{"compound": "Ca2LaRh", "space_group": "Cmcm", "method": "r2SCAN", "reflectance at 450 nm [%]": 48, "reflectance at 550 nm [%]": 54, "reflectance at 633 nm [%]": 53, "reflectance at 650 nm [%]": 52}
{"compound": "Mg8Ni2Rh", "space_group": "C2/m", "method": "r2SCAN", "reflectance at 450 nm [%]": 65, "reflectance at 550 nm [%]": 56, "reflectance at 633 nm [%]": 56, "reflectance at 650 nm [%]": 57}
{"compound": "Ge5Ir2La5", "space_group": "C2/m", "method": "r2SCAN", "reflectance at 450 nm [%]": 45, "reflectance at 550 nm [%]": 43, "reflectance at 633 nm [%]": 45, "reflectance at 650 nm [%]": 46}
{"compound": "Ca2Ga3SnZn4", "space_group": "P-4m2", "method": "r2SCAN", "reflectance at 450 nm [%]": 57, "reflectance at 550 nm [%]": 58, "reflectance at 633 nm [%]": 57, "reflectance at 650 nm [%]": 58}
{"compound": "Ru6Ta5Ti", "space_group": "Immm", "method": "r2SCAN", "reflectance at 450 nm [%]": 58, "reflectance at 550 nm [%]": 54, "reflectance at 633 nm [%]": 55, "reflectance at 650 nm [%]": 55}
{"compound": "yttrium(II) oxide (YO)", "space_group": "Fddd", "method": "r2SCAN", "reflectance at 450 nm [%]": 17, "reflectance at 550 nm [%]": 32, "reflectance at 633 nm [%]": 44, "reflectance at 650 nm [%]": 46}
{"compound": "AgTe4Y5", "space_group": "I4/m", "method": "r2SCAN+rVV10", "reflectance at 450 nm [%]": 26, "reflectance at 550 nm [%]": 31, "reflectance at 633 nm [%]": 41, "reflectance at 650 nm [%]": 41}
{"compound": "Ga3Tb", "space_group": "Pm-3m", "method": "r2SCAN", "reflectance at 450 nm [%]": 72, "reflectance at 550 nm [%]": 71, "reflectance at 633 nm [%]": 69, "reflectance at 650 nm [%]": 69}
{"compound": "CrFeIr2", "space_group": "Pmmm", "method": "r2SCAN", "reflectance at 450 nm [%]": 63, "reflectance at 550 nm [%]": 64, "reflectance at 633 nm [%]": 66, "reflectance at 650 nm [%]": 66}
{"compound": "Co3ZnZr2", "space_group": "R-3m", "method": "r2SCAN", "reflectance at 450 nm [%]": 56, "reflectance at 550 nm [%]": 57, "reflectance at 633 nm [%]": 59, "reflectance at 650 nm [%]": 59}
{"compound": "As2Ba2PSn2", "space_group": "C2/m", "method": "r2SCAN+rVV10", "reflectance at 450 nm [%]": 43, "reflectance at 550 nm [%]": 41, "reflectance at 633 nm [%]": 39, "reflectance at 650 nm [%]": 39}
{"compound": "AlMgZnZr", "space_group": "Pmmm", "method": "r2SCAN", "reflectance at 450 nm [%]": 45, "reflectance at 550 nm [%]": 51, "reflectance at 633 nm [%]": 49, "reflectance at 650 nm [%]": 49}